DFT results

According to r²SCAN, Sb substituting for Sn (site 1 of 2) in Sn2Ge9Si [P3m1] (1 in 8) (remark: doubtful) has a ΔE_sub of 0.43 eV.